Relaxed structures from a DFT study of these cases:
- H2 adsorbed on amorphous TiO2 with 4.1 OH per nm², carrying the product of O-H* + Ru(dmpd)2 → O-Ru(dmpd)* + Hdmpd
- the reaction Ru(dmpd)* + H2 → RuH* + Hdmpd on amorphous TiO2 with 4.1 OH per nm², carrying the product of O-H* + Ru(dmpd)2 → O-Ru(dmpd)* + Hdmpd
- the reaction Ru(dmpd)* + H2 → RuH(dmpd)* + H* (with that H on an atom that held the fragment) on amorphous TiO2 with 4.1 OH per nm², carrying the product of O-H* + Ru(dmpd)2 → O-Ru(dmpd)* + Hdmpd

They can include metastable forms and reference structures, such as a clean host or a free molecule. Learned potentials proposed many of the starting structures, and made any amorphous part.

A slab (C7H18O75RuTi36), relaxed in r2SCAN+rVV10 with the first 47 atoms held:
137
Lattice="13 0 0 -6.5 11.2583 0 0 0 30" pbc="T T F"
O 7.145 3.862 6
O -3.152 5.491 6.403
O 4.19 3.112 6.476
O 3.922 0.177 6.751
Ti 8.773 4.061 6.781
O -2.293 8.465 6.923
O 9.6 2.466 7.042
Ti 5.65 3.967 7.07
Ti -2.344 6.75 7.476
Ti 3.905 1.723 7.724
O 5.365 5.664 7.66
Ti -2.189 10.043 7.885
O -0.652 6.258 7.987
Ti 9.406 1.253 8.396
O 8.118 4.448 8.43
O 4.618 8.38 8.356
O 4.009 11.092 8.418
O 5.609 2.754 8.466
O 7.615 0.843 8.588
O 2.293 1.978 8.579
O -0.467 9.516 8.633
O -3.709 9.711 8.83
Ti 5.281 6.845 9.042
O 4.681 0.531 9.054
O -3.212 6.684 9.059
O 7.301 7.459 9.077
O 1.489 4.777 9.332
O 6.505 10.214 9.358
Ti 4.756 9.804 9.48
Ti 6.247 1.338 9.596
Ti 8.244 5.801 9.605
Ti 0.102 5.889 9.558
Ti -5.104 9.102 9.731
O 9.808 2.031 9.946
O 3.756 6.204 9.909
Ti 1.299 1.832 10.098
Ti 0.307 9.35 10.187
O 2.165 9.78 10.227
O -0.526 1.768 10.281
O 6.402 5.481 10.282
O 0.693 7.411 10.531
Ti 2.87 4.807 10.566
O -1.097 5.112 10.661
O 4.293 3.589 10.766
O 5.373 8.192 10.752
O -0.17 11.157 10.923
O 1.778 0.325 10.963
O 6.789 2.585 11.059
Ti 10.988 1.422 11.195
O 8.91 5.047 11.157
O 1.807 3.079 11.344
O -1.357 8.959 11.346
O 4.396 10.726 11.266
Ti 5.807 4.258 11.442
O -4.436 8.706 11.427
Ti -2.447 4.947 11.841
Ti 2.668 10.129 11.953
O 1.97 5.515 12.098
O 8.786 0.711 12.154
O 10.698 3.054 12.157
Ti 1.519 7.303 12.296
Ti -2.879 8.56 12.29
O 4.691 5.597 12.368
Ti 5.076 7.51 12.361
O 3.141 8.129 12.359
O 0.951 9.333 12.43
O -2.434 6.76 12.542
Ti 2.179 0.106 12.733
Ti 7.454 1.831 12.656
Ti -0.739 10.384 12.705
O -2.713 10.536 12.746
O 6.81 6.983 12.979
O 11.96 1.199 13.072
Ti 1.893 3.407 13.215
O 6.33 3.895 13.315
O 5.5 9 13.439
O 6.25 0.777 13.451
O 2.222 1.663 13.594
O -5.544 10.355 13.616
O -2.178 4.759 13.8
O 0.498 6.863 13.845
Ti -1.435 3.004 13.877
H 0.243 5.929 13.929
Ti 5.463 10.827 13.908
O 0.285 3.673 13.958
O -3.739 8.195 14.042
Ti 7.344 8.365 13.97
O 3.552 10.529 14.011
O 8.377 2.586 14.115
O 3.253 4.065 14.236
Ti 4.787 4.974 14.194
O -1.002 9.4 14.209
Ti -2.924 6.438 14.43
O 4.404 6.718 14.669
O 8.508 5.601 14.913
H 7.124 0.314 14.987
Ti 7.486 4.142 15.021
O 1.622 8.811 15.271
O 10.793 2.416 15.368
Ti -0.171 8.253 15.383
O 7.896 0.301 15.583
O -1.616 6.851 15.564
Ti 2.802 10.056 15.63
O 5.888 4.668 15.681
O 6.779 8.127 15.668
O 5.836 11.162 15.652
Ti 9.066 1.866 15.781
Ti 5.07 7.578 16.146
H 6.321 10.477 16.135
H -2.995 9.915 16.412
O 8.19 3.21 16.519
O 4.096 9.038 16.47
O 9.854 0.39 16.841
H 10.824 0.402 16.883
H -4.4 8.855 16.876
O -0.481 8.685 17.004
C -3.392 9.172 17.101
H 8.169 7.114 17.318
H 5.439 5.663 17.498
Ru -2.149 7.506 17.542
H 8.852 5.461 17.629
O 5.097 6.559 17.631
C 8.936 6.53 17.805
H -1.285 5.942 17.93
H -1.436 10.752 18.039
H -0.879 6.522 18.357
C -2.935 9.291 18.452
C -2.095 10.465 18.858
H 3.752 0.056 19.079
C -3.513 6.884 19.063
C -3.065 8.213 19.37
H 9.916 4.848 19.59
H -1.485 10.254 19.736
C -3.211 5.815 20.077
H -2.567 8.339 20.327
H -2.318 6.038 20.663
H 8.944 5.724 20.766

A slab (C7H18O75RuTi36), relaxed in r2SCAN+rVV10 with the first 47 atoms held:
137
Lattice="13 0 0 -6.5 11.2583 0 0 0 30" pbc="T T F"
O 7.145 3.862 6
O -3.152 5.491 6.403
O 4.19 3.112 6.476
O 3.922 0.177 6.751
Ti 8.773 4.061 6.781
O -2.293 8.465 6.923
O 9.6 2.466 7.042
Ti 5.65 3.967 7.07
Ti -2.344 6.75 7.476
Ti 3.905 1.723 7.724
O 5.365 5.664 7.66
Ti -2.189 10.043 7.885
O -0.652 6.258 7.987
Ti 9.406 1.253 8.396
O 8.118 4.448 8.43
O 4.618 8.38 8.356
O 4.009 11.092 8.418
O 5.609 2.754 8.466
O 7.615 0.843 8.588
O 2.293 1.978 8.579
O -0.467 9.516 8.633
O -3.709 9.711 8.83
Ti 5.281 6.845 9.042
O 4.681 0.531 9.054
O -3.212 6.684 9.059
O 7.301 7.459 9.077
O 1.489 4.777 9.332
O 6.505 10.214 9.358
Ti 4.756 9.804 9.48
Ti 6.247 1.338 9.596
Ti 8.244 5.801 9.605
Ti 0.102 5.889 9.558
Ti -5.104 9.102 9.731
O 9.808 2.031 9.946
O 3.756 6.204 9.909
Ti 1.299 1.832 10.098
Ti 0.307 9.35 10.187
O 2.165 9.78 10.227
O -0.526 1.768 10.281
O 6.402 5.481 10.282
O 0.693 7.411 10.531
Ti 2.87 4.807 10.566
O -1.097 5.112 10.661
O 4.293 3.589 10.766
O 5.373 8.192 10.752
O -0.17 11.157 10.923
O 1.778 0.325 10.963
O 6.777 2.567 11.083
Ti 10.987 1.419 11.193
O 8.9 5.034 11.154
O -1.401 8.982 11.23
O 1.812 3.079 11.342
O 4.388 10.723 11.275
Ti 5.807 4.258 11.445
O -4.387 8.772 11.435
Ti -2.455 4.953 11.834
Ti 2.661 10.113 11.956
O 10.697 3.054 12.145
O 1.963 5.515 12.095
O 8.773 0.717 12.159
Ti 1.497 7.292 12.31
Ti -2.807 8.586 12.327
O 4.682 5.589 12.367
Ti 5.064 7.506 12.36
O 3.121 8.133 12.366
O 0.929 9.351 12.422
O -2.455 6.761 12.527
Ti -0.76 10.422 12.624
Ti 2.141 0.088 12.728
Ti 7.457 1.824 12.68
O -2.703 10.652 12.69
O 6.788 6.989 12.998
O 11.919 1.184 13.085
Ti 1.875 3.392 13.209
O 6.326 3.902 13.327
O 6.271 0.723 13.488
O 5.445 8.987 13.462
O 2.15 1.649 13.595
O -5.591 10.339 13.628
O -2.218 4.749 13.795
O -1.242 9.099 13.845
Ti -1.456 2.999 13.866
O 0.257 3.677 13.933
O 0.506 6.873 13.86
Ti 5.411 10.804 13.915
H 0.261 5.939 13.959
Ti 7.32 8.366 14.008
O 3.48 10.51 14.025
O 8.368 2.597 14.135
O -3.794 8.171 14.071
O 3.245 4.039 14.231
Ti 4.772 4.959 14.192
Ti -2.948 6.434 14.422
O 4.368 6.699 14.664
H 7.076 0.379 15.045
Ti 7.478 4.158 15.049
O 8.51 5.621 14.993
Ti -0.411 8.372 15.331
O 10.788 2.415 15.376
O 1.396 8.917 15.36
O 7.854 0.36 15.633
O -1.692 6.836 15.617
Ti 2.698 10.07 15.639
O 5.872 4.67 15.69
O 6.723 8.142 15.707
O 5.778 11.112 15.669
Ti 9.061 1.884 15.804
Ti 5.008 7.578 16.138
H 6.271 10.411 16.122
H 0.675 4.996 16.355
O 8.189 3.232 16.541
O 3.96 8.991 16.457
H -0.909 4.221 16.571
O -1.027 9.233 16.678
O 9.837 0.374 16.838
H 10.81 0.353 16.841
C -0.022 4.586 17.087
H -3.063 8.088 17.385
H 5.313 5.649 17.489
H 0.456 3.722 17.559
O 4.944 6.536 17.613
Ru -1.409 7.414 17.696
H 1.445 6.635 17.816
H -3.139 7.581 18.033
C -0.404 5.582 18.141
H 2.002 8.77 18.212
H -2.373 4.801 18.309
C 0.51 6.664 18.369
H 0.625 9.887 18.379
C -1.695 5.538 18.733
C 1.15 9.045 18.835
C 0.205 7.893 19.03
C -1.053 8.112 19.666
H -1.846 5.714 19.789
H 1.529 9.369 19.807
H -1.277 9.155 19.875
H -1.443 7.427 20.407

A slab (C7H16O75RuTi36), relaxed in r2SCAN+rVV10 with the first 47 atoms held:
135
Lattice="13 0 0 -6.5 11.2583 0 0 0 30" pbc="T T F"
O 7.145 3.862 6
O -3.152 5.491 6.403
O 4.19 3.112 6.476
O 3.922 0.177 6.751
Ti 8.773 4.061 6.781
O -2.293 8.465 6.923
O 9.6 2.466 7.042
Ti 5.65 3.967 7.07
Ti -2.344 6.75 7.476
Ti 3.905 1.723 7.724
O 5.365 5.664 7.66
Ti -2.189 10.043 7.885
O -0.652 6.258 7.987
Ti 9.406 1.253 8.396
O 8.118 4.448 8.43
O 4.618 8.38 8.356
O 4.009 11.092 8.418
O 5.609 2.754 8.466
O 7.615 0.843 8.588
O 2.293 1.978 8.579
O -0.467 9.516 8.633
O -3.709 9.711 8.83
Ti 5.281 6.845 9.042
O 4.681 0.531 9.054
O -3.212 6.684 9.059
O 7.301 7.459 9.077
O 1.489 4.777 9.332
O 6.505 10.214 9.358
Ti 4.756 9.804 9.48
Ti 6.247 1.338 9.596
Ti 8.244 5.801 9.605
Ti 0.102 5.889 9.558
Ti -5.104 9.102 9.731
O 9.808 2.031 9.946
O 3.756 6.204 9.909
Ti 1.299 1.832 10.098
Ti 0.307 9.35 10.187
O 2.165 9.78 10.227
O -0.526 1.768 10.281
O 6.402 5.481 10.282
O 0.693 7.411 10.531
Ti 2.87 4.807 10.566
O -1.097 5.112 10.661
O 4.293 3.589 10.766
O 5.373 8.192 10.752
O -0.17 11.157 10.923
O 1.778 0.325 10.963
O 6.776 2.568 11.082
Ti 10.989 1.42 11.192
O 8.898 5.035 11.155
O -1.397 8.981 11.245
O 1.808 3.081 11.344
O 4.387 10.724 11.273
Ti 5.805 4.26 11.446
O -4.386 8.764 11.433
Ti -2.457 4.954 11.833
Ti 2.663 10.117 11.954
O 10.701 3.053 12.14
O 1.962 5.517 12.096
O 8.771 0.714 12.161
Ti 1.503 7.294 12.305
Ti -2.816 8.582 12.333
O 4.681 5.593 12.366
Ti 5.07 7.51 12.362
O 3.122 8.133 12.363
O 0.928 9.345 12.42
O -2.449 6.76 12.53
Ti -0.762 10.416 12.627
Ti 2.145 0.096 12.73
Ti 7.452 1.823 12.68
O -2.703 10.647 12.695
O 6.79 6.99 12.997
O 11.937 1.19 13.08
Ti 1.869 3.399 13.212
O 6.321 3.903 13.326
O 6.268 0.722 13.487
O 5.456 8.996 13.454
O 2.147 1.656 13.598
O -5.578 10.342 13.633
O -2.238 4.741 13.79
Ti -1.453 3.003 13.863
O 0.255 3.697 13.945
O 0.508 6.86 13.865
O -1.235 9.114 13.882
Ti 5.431 10.814 13.917
H 0.287 5.921 13.983
Ti 7.321 8.366 14.012
O 3.503 10.527 14.026
O 8.359 2.595 14.135
O -3.79 8.172 14.067
O 3.241 4.045 14.227
Ti 4.77 4.964 14.192
Ti -2.957 6.427 14.425
O 4.374 6.706 14.663
H 7.088 0.37 15.037
Ti 7.47 4.155 15.049
O 8.496 5.621 14.989
Ti -0.331 8.327 15.286
O 1.435 8.931 15.285
O 10.782 2.408 15.36
O 7.861 0.355 15.632
O -1.675 6.782 15.606
Ti 2.727 10.082 15.635
O 5.864 4.663 15.69
O 6.72 8.14 15.704
O 5.792 11.123 15.671
Ti 9.058 1.884 15.803
Ti 5.009 7.577 16.145
H 6.296 10.434 16.13
O 8.189 3.234 16.54
O 3.964 8.995 16.464
O 9.844 0.384 16.84
H -0.999 3.81 16.825
O -0.899 9.045 16.764
H 10.817 0.372 16.851
H 0.663 4.425 16.929
C -0.221 4.147 17.507
H 5.331 5.647 17.494
O 4.955 6.532 17.615
Ru -1.179 7.22 17.573
H -2.757 4.882 17.89
H 0.046 3.294 18.139
C -0.721 5.275 18.366
H 1.275 6.015 18.447
C -2.11 5.516 18.492
H 2.004 8.155 18.511
C 0.263 6.23 18.78
H 0.883 9.492 18.839
C 1.223 8.514 19.183
C 0.059 7.565 19.26
H -2.566 5.854 19.412
C -1.248 8.041 19.525
H -1.358 9.12 19.578
H -1.954 7.484 20.125
H 1.662 8.643 20.176

A slab (C7H18O75RuTi36), relaxed in r2SCAN+rVV10 with the first 47 atoms held:
137
Lattice="13 0 0 -6.5 11.2583 0 0 0 30" pbc="T T F"
O 7.145 3.862 6
O -3.152 5.491 6.403
O 4.19 3.112 6.476
O 3.922 0.177 6.751
Ti 8.773 4.061 6.781
O -2.293 8.465 6.923
O 9.6 2.466 7.042
Ti 5.65 3.967 7.07
Ti -2.344 6.75 7.476
Ti 3.905 1.723 7.724
O 5.365 5.664 7.66
Ti -2.189 10.043 7.885
O -0.652 6.258 7.987
Ti 9.406 1.253 8.396
O 8.118 4.448 8.43
O 4.618 8.38 8.356
O 4.009 11.092 8.418
O 5.609 2.754 8.466
O 7.615 0.843 8.588
O 2.293 1.978 8.579
O -0.467 9.516 8.633
O -3.709 9.711 8.83
Ti 5.281 6.845 9.042
O 4.681 0.531 9.054
O -3.212 6.684 9.059
O 7.301 7.459 9.077
O 1.489 4.777 9.332
O 6.505 10.214 9.358
Ti 4.756 9.804 9.48
Ti 6.247 1.338 9.596
Ti 8.244 5.801 9.605
Ti 0.102 5.889 9.558
Ti -5.104 9.102 9.731
O 9.808 2.031 9.946
O 3.756 6.204 9.909
Ti 1.299 1.832 10.098
Ti 0.307 9.35 10.187
O 2.165 9.78 10.227
O -0.526 1.768 10.281
O 6.402 5.481 10.282
O 0.693 7.411 10.531
Ti 2.87 4.807 10.566
O -1.097 5.112 10.661
O 4.293 3.589 10.766
O 5.373 8.192 10.752
O -0.17 11.157 10.923
O 1.778 0.325 10.963
O 6.777 2.567 11.083
Ti 10.988 1.419 11.193
O 8.901 5.032 11.153
O -1.402 8.982 11.229
O 1.81 3.079 11.343
O 4.388 10.723 11.275
Ti 5.807 4.258 11.445
O -4.387 8.771 11.435
Ti -2.455 4.952 11.834
Ti 2.661 10.112 11.957
O 10.699 3.054 12.145
O 1.964 5.514 12.095
O 8.773 0.716 12.16
Ti 1.497 7.292 12.31
Ti -2.807 8.586 12.326
O 4.683 5.589 12.369
Ti 5.065 7.507 12.36
O 3.122 8.132 12.368
O 0.929 9.35 12.421
O -2.458 6.76 12.526
Ti -0.761 10.422 12.623
Ti 2.142 0.091 12.729
Ti 7.456 1.823 12.68
O -2.703 10.651 12.69
O 6.789 6.991 12.997
O 11.921 1.185 13.084
Ti 1.874 3.395 13.21
O 6.328 3.902 13.327
O 6.269 0.723 13.488
O 5.446 8.989 13.46
O 2.151 1.652 13.595
O -5.59 10.342 13.627
O -2.22 4.748 13.796
O -1.24 9.099 13.844
Ti -1.454 2.999 13.867
O 0.258 3.68 13.94
O 0.504 6.873 13.857
Ti 5.409 10.805 13.916
H 0.264 5.938 13.96
Ti 7.321 8.37 14.005
O 3.48 10.508 14.028
O 8.366 2.593 14.136
O -3.792 8.173 14.071
O 3.247 4.04 14.229
Ti 4.776 4.958 14.194
Ti -2.952 6.433 14.419
O 4.377 6.697 14.67
H 7.074 0.374 15.049
O 8.507 5.621 14.995
Ti 7.48 4.154 15.05
Ti -0.415 8.373 15.332
O 10.787 2.406 15.37
O 1.395 8.909 15.366
O 7.852 0.355 15.635
O -1.696 6.842 15.613
Ti 2.698 10.064 15.643
O 5.873 4.658 15.692
O 6.728 8.153 15.705
O 5.778 11.11 15.669
Ti 9.061 1.878 15.804
Ti 5.015 7.581 16.141
H 6.274 10.409 16.119
O 8.195 3.23 16.542
H 0.523 4.93 16.456
O 3.958 8.988 16.464
H -1.091 4.215 16.647
O -1.03 9.25 16.668
H 10.809 0.348 16.843
O 9.836 0.37 16.84
C -0.206 4.561 17.178
H -3.116 8.156 17.292
H 5.345 5.649 17.476
O 4.98 6.537 17.612
H 0.228 3.692 17.682
Ru -1.495 7.454 17.693
H 1.318 6.566 17.908
H -3.217 7.72 17.988
C -0.578 5.593 18.202
H 1.912 8.709 18.215
H -2.582 4.896 18.32
C 0.371 6.643 18.436
H 0.598 9.886 18.451
C -1.888 5.613 18.752
C 1.092 9.006 18.869
C 0.096 7.898 19.06
C -1.169 8.175 19.66
H -2.066 5.815 19.799
H -1.36 9.23 19.842
H 1.512 9.283 19.839
H -1.601 7.52 20.404

A slab (C7H18O75RuTi36), relaxed in r2SCAN+rVV10 with the first 47 atoms held:
137
Lattice="13 0 0 -6.5 11.2583 0 0 0 30" pbc="T T F"
O 7.145 3.862 6
O -3.152 5.491 6.403
O 4.19 3.112 6.476
O 3.922 0.177 6.751
Ti 8.773 4.061 6.781
O -2.293 8.465 6.923
O 9.6 2.466 7.042
Ti 5.65 3.967 7.07
Ti -2.344 6.75 7.476
Ti 3.905 1.723 7.724
O 5.365 5.664 7.66
Ti -2.189 10.043 7.885
O -0.652 6.258 7.987
Ti 9.406 1.253 8.396
O 8.118 4.448 8.43
O 4.618 8.38 8.356
O 4.009 11.092 8.418
O 5.609 2.754 8.466
O 7.615 0.843 8.588
O 2.293 1.978 8.579
O -0.467 9.516 8.633
O -3.709 9.711 8.83
Ti 5.281 6.845 9.042
O 4.681 0.531 9.054
O -3.212 6.684 9.059
O 7.301 7.459 9.077
O 1.489 4.777 9.332
O 6.505 10.214 9.358
Ti 4.756 9.804 9.48
Ti 6.247 1.338 9.596
Ti 8.244 5.801 9.605
Ti 0.102 5.889 9.558
Ti -5.104 9.102 9.731
O 9.808 2.031 9.946
O 3.756 6.204 9.909
Ti 1.299 1.832 10.098
Ti 0.307 9.35 10.187
O 2.165 9.78 10.227
O -0.526 1.768 10.281
O 6.402 5.481 10.282
O 0.693 7.411 10.531
Ti 2.87 4.807 10.566
O -1.097 5.112 10.661
O 4.293 3.589 10.766
O 5.373 8.192 10.752
O -0.17 11.157 10.923
O 1.778 0.325 10.963
O 6.776 2.566 11.082
Ti 10.989 1.419 11.194
O 8.903 5.029 11.151
O -1.403 8.98 11.228
O 1.807 3.08 11.344
O 4.388 10.724 11.275
Ti 5.807 4.258 11.445
O -4.388 8.77 11.436
Ti -2.454 4.95 11.835
Ti 2.661 10.111 11.958
O 10.702 3.054 12.148
O 1.966 5.513 12.096
O 8.772 0.714 12.161
Ti 1.497 7.291 12.308
Ti -2.808 8.586 12.325
O 4.687 5.589 12.372
Ti 5.066 7.506 12.36
O 3.123 8.132 12.37
O 0.929 9.351 12.42
O -2.467 6.758 12.527
Ti -0.761 10.424 12.622
Ti 2.142 0.093 12.729
Ti 7.454 1.82 12.68
O -2.703 10.65 12.691
O 6.792 6.995 12.995
O 11.927 1.185 13.08
Ti 1.874 3.397 13.213
O 6.335 3.902 13.325
O 6.266 0.723 13.488
O 5.446 8.991 13.458
O 2.15 1.654 13.596
O -5.59 10.345 13.627
O -2.222 4.747 13.802
O 0.495 6.873 13.845
O -1.235 9.099 13.841
Ti -1.45 2.998 13.869
Ti 5.405 10.806 13.916
O 0.261 3.685 13.954
H 0.27 5.935 13.959
Ti 7.321 8.375 14.002
O 3.477 10.503 14.032
O 8.363 2.584 14.138
O -3.792 8.177 14.072
O 3.253 4.036 14.224
Ti 4.783 4.952 14.196
Ti -2.959 6.433 14.418
O 4.393 6.691 14.68
O 8.503 5.618 15
H 7.067 0.361 15.057
Ti 7.485 4.145 15.054
Ti -0.425 8.377 15.334
O 10.788 2.378 15.358
O 1.394 8.889 15.376
O 7.85 0.341 15.637
O -1.699 6.863 15.604
Ti 2.695 10.048 15.646
O 5.876 4.635 15.696
O 6.733 8.164 15.705
O 5.778 11.103 15.67
Ti 9.063 1.861 15.801
Ti 5.025 7.581 16.148
H 6.277 10.4 16.112
O 8.216 3.223 16.543
O 3.957 8.98 16.47
O -1.023 9.301 16.643
H 10.808 0.33 16.842
O 9.835 0.355 16.84
H -0.322 4.655 16.819
H -2.053 4.303 16.958
H -3.304 8.378 16.987
C -1.146 4.514 17.522
H 5.375 5.642 17.47
O 5.02 6.533 17.616
Ru -1.819 7.634 17.666
H -3.401 8.339 17.822
H -0.928 3.63 18.129
H 0.719 6.231 18.209
H 1.686 8.29 18.283
H 9.543 5.422 18.399
C -1.354 5.697 18.422
H 0.648 9.716 18.499
C -0.221 6.551 18.65
C -2.67 6.032 18.836
C 0.942 8.758 18.93
C -0.269 7.894 19.127
C -1.494 8.468 19.59
H -1.488 9.552 19.662
H -2.891 6.386 19.833
H 1.406 8.954 19.901
H -2.086 7.985 20.356

A slab (C7H16O75RuTi36), relaxed in r2SCAN+rVV10 with the first 47 atoms held:
135
Lattice="13 0 0 -6.5 11.2583 0 0 0 30" pbc="T T F"
O 7.145 3.862 6
O -3.152 5.491 6.403
O 4.19 3.112 6.476
O 3.922 0.177 6.751
Ti 8.773 4.061 6.781
O -2.293 8.465 6.923
O 9.6 2.466 7.042
Ti 5.65 3.967 7.07
Ti -2.344 6.75 7.476
Ti 3.905 1.723 7.724
O 5.365 5.664 7.66
Ti -2.189 10.043 7.885
O -0.652 6.258 7.987
Ti 9.406 1.253 8.396
O 8.118 4.448 8.43
O 4.618 8.38 8.356
O 4.009 11.092 8.418
O 5.609 2.754 8.466
O 7.615 0.843 8.588
O 2.293 1.978 8.579
O -0.467 9.516 8.633
O -3.709 9.711 8.83
Ti 5.281 6.845 9.042
O 4.681 0.531 9.054
O -3.212 6.684 9.059
O 7.301 7.459 9.077
O 1.489 4.777 9.332
O 6.505 10.214 9.358
Ti 4.756 9.804 9.48
Ti 6.247 1.338 9.596
Ti 8.244 5.801 9.605
Ti 0.102 5.889 9.558
Ti -5.104 9.102 9.731
O 9.808 2.031 9.946
O 3.756 6.204 9.909
Ti 1.299 1.832 10.098
Ti 0.307 9.35 10.187
O 2.165 9.78 10.227
O -0.526 1.768 10.281
O 6.402 5.481 10.282
O 0.693 7.411 10.531
Ti 2.87 4.807 10.566
O -1.097 5.112 10.661
O 4.293 3.589 10.766
O 5.373 8.192 10.752
O -0.17 11.157 10.923
O 1.778 0.325 10.963
O 6.779 2.57 11.076
Ti 10.988 1.423 11.196
O 8.904 5.036 11.154
O 1.808 3.08 11.343
O -1.393 8.978 11.251
O 4.39 10.725 11.274
Ti 5.805 4.259 11.444
O -4.39 8.759 11.433
Ti -2.452 4.952 11.836
Ti 2.666 10.112 11.956
O 1.964 5.515 12.096
O 8.774 0.71 12.155
O 10.699 3.057 12.151
Ti 1.5 7.292 12.307
Ti -2.822 8.586 12.325
O 4.685 5.592 12.369
Ti 5.07 7.508 12.361
O 3.124 8.13 12.367
O 0.932 9.347 12.423
O -2.457 6.762 12.531
Ti -0.756 10.413 12.632
Ti 2.147 0.095 12.73
Ti 7.454 1.816 12.67
O -2.704 10.631 12.701
O 6.794 6.993 12.992
O 11.926 1.191 13.085
Ti 1.874 3.398 13.213
O 6.323 3.895 13.322
O 6.263 0.726 13.482
O 5.455 8.993 13.455
O 2.159 1.654 13.596
O -5.583 10.346 13.625
O -2.209 4.757 13.8
Ti -1.45 3.004 13.876
O 0.496 6.864 13.851
O -1.209 9.128 13.904
Ti 5.418 10.811 13.916
O 0.262 3.686 13.951
H 0.279 5.924 13.967
Ti 7.322 8.372 14.003
O 3.492 10.509 14.027
O 8.367 2.582 14.122
O -3.784 8.179 14.064
O 3.246 4.043 14.226
Ti 4.773 4.962 14.196
Ti -2.96 6.434 14.417
O 4.387 6.7 14.678
O 8.496 5.607 14.948
H 7.08 0.357 15.037
Ti 7.468 4.138 15.03
Ti -0.367 8.331 15.325
O 1.427 8.885 15.338
O 10.783 2.413 15.372
O 7.86 0.338 15.62
O -1.681 6.839 15.619
Ti 2.716 10.055 15.641
O 5.872 4.649 15.688
O 6.737 8.147 15.699
O 5.791 11.122 15.665
Ti 9.058 1.869 15.795
H 6.3 10.437 16.124
Ti 5.03 7.579 16.153
O 8.181 3.218 16.525
O 3.981 8.996 16.462
O -0.914 9.157 16.747
O 9.839 0.37 16.833
H 10.811 0.356 16.849
H -2.347 4.272 17.217
H 8.885 5.842 17.355
H 5.392 5.654 17.506
O 5.039 6.547 17.63
Ru -1.909 7.595 17.56
C -3.616 6.432 18.119
C -2.02 4.468 18.239
H -0.938 4.337 18.287
C -2.448 5.844 18.67
H 8.705 7.039 18.702
H 10.512 3.712 18.877
H -2.381 9.9 18.996
C -2.59 8.842 19.126
C -1.503 6.629 19.4
H -3.614 8.617 19.387
H -0.07 9.641 19.439
H -0.558 6.136 19.613
C -1.497 8.055 19.576
H 0.659 8.061 19.766
C -0.2 8.701 19.976
H -0.207 8.924 21.046

A slab (H6O75RuTi36), relaxed in r2SCAN+rVV10 with the first 47 atoms held:
118
Lattice="13 0 0 -6.5 11.2583 0 0 0 30" pbc="T T F"
O 7.145 3.862 6
O -3.152 5.491 6.403
O 4.19 3.112 6.476
O 3.922 0.177 6.751
Ti 8.773 4.061 6.781
O -2.293 8.465 6.923
O 9.6 2.466 7.042
Ti 5.65 3.967 7.07
Ti -2.344 6.75 7.476
Ti 3.905 1.723 7.724
O 5.365 5.664 7.66
Ti -2.189 10.043 7.885
O -0.652 6.258 7.987
Ti 9.406 1.253 8.396
O 8.118 4.448 8.43
O 4.618 8.38 8.356
O 4.009 11.092 8.418
O 5.609 2.754 8.466
O 7.615 0.843 8.588
O 2.293 1.978 8.579
O -0.467 9.516 8.633
O -3.709 9.711 8.83
Ti 5.281 6.845 9.042
O 4.681 0.531 9.054
O -3.212 6.684 9.059
O 7.301 7.459 9.077
O 1.489 4.777 9.332
O 6.505 10.214 9.358
Ti 4.756 9.804 9.48
Ti 6.247 1.338 9.596
Ti 8.244 5.801 9.605
Ti 0.102 5.889 9.558
Ti -5.104 9.102 9.731
O 9.808 2.031 9.946
O 3.756 6.204 9.909
Ti 1.299 1.832 10.098
Ti 0.307 9.35 10.187
O 2.165 9.78 10.227
O -0.526 1.768 10.281
O 6.402 5.481 10.282
O 0.693 7.411 10.531
Ti 2.87 4.807 10.566
O -1.097 5.112 10.661
O 4.293 3.589 10.766
O 5.373 8.192 10.752
O -0.17 11.157 10.923
O 1.778 0.325 10.963
O 6.779 2.568 11.078
Ti 10.99 1.438 11.201
O 8.902 5.066 11.167
O 1.809 3.079 11.342
O -1.379 8.982 11.262
O 4.388 10.73 11.278
Ti 5.807 4.257 11.443
O -4.388 8.744 11.422
Ti -2.456 4.975 11.851
Ti 2.668 10.142 11.956
O 10.714 3.075 12.136
O 1.968 5.513 12.094
O 8.768 0.731 12.16
Ti 1.535 7.301 12.279
O 3.138 8.141 12.35
Ti -2.829 8.574 12.322
O 4.687 5.587 12.367
Ti 5.075 7.503 12.359
O 0.938 9.352 12.436
O -2.407 6.773 12.583
Ti -0.743 10.399 12.631
Ti 2.155 0.091 12.731
Ti 7.446 1.84 12.689
O -2.694 10.602 12.734
O 6.793 6.989 12.996
O 11.893 1.198 13.094
Ti 1.864 3.4 13.211
O 6.336 3.892 13.318
O 5.45 8.994 13.447
O 6.258 0.724 13.473
O 2.149 1.652 13.59
O -5.596 10.357 13.604
O -2.292 4.74 13.8
Ti -1.472 3.032 13.884
O 0.247 3.707 13.932
O 0.601 6.895 13.873
O -1.187 9.078 13.933
Ti 5.395 10.814 13.909
H 0.369 5.959 13.998
O -3.8 8.198 14.025
Ti 7.311 8.383 13.993
O 3.467 10.493 14.024
O 8.375 2.603 14.136
O 3.247 4.038 14.217
Ti 4.777 4.957 14.191
Ti -2.934 6.476 14.494
O 4.385 6.697 14.665
H 7.079 0.38 15.038
Ti 7.494 4.165 15.049
O 8.53 5.637 15.019
Ti -0.364 8.213 15.286
O 10.787 2.421 15.39
O 1.357 8.932 15.438
O -1.381 6.477 15.547
O 7.86 0.37 15.619
O 5.883 4.664 15.68
O 6.731 8.162 15.691
Ti 2.696 10.068 15.657
O 5.778 11.114 15.656
Ti 9.065 1.89 15.811
Ti 5.023 7.582 16.14
H 6.276 10.419 16.112
H -3.588 7.916 16.379
O 3.966 8.994 16.445
O 8.186 3.241 16.538
O 9.834 0.369 16.836
H 10.806 0.351 16.859
Ru -2.168 7.596 16.948
O -0.952 9.003 16.86
H 5.381 5.657 17.499
O 5.029 6.552 17.613
